HfZr2SnO8 (P-42m) was studied in Hartree-Fock, where its ΔE_mix vs. P-43m Zr3SnO8 and P-43m Hf3SnO8 equals -0.926 meV per atom.